Task: estimate the DFT-r2SCAN result for HfNiBe (P$\bar{6}$m2, #187) (wavelength: 1064, thickness: 10).
Answer: chroma C* 7, share of sunlight that a flat surface absorbs 36 %, transmittance of daylight through a film 10 nm thick 31 %, width of the hyperbolic range of photon energy 0.00 eV and contrast of the reflectance between polarisations at 1064 nm 1 points

Q: What does DFT-r2SCAN give for YRuSiH (P4/nmm) (wavelength: 633, thickness: 10)?
A: The chroma C* is 14, the share of sunlight that a flat surface absorbs is 51 %, the share of daylight that a film 10 nm thick passes is 33 % and the width of the hyperbolic range of photon energy is 0.00 eV.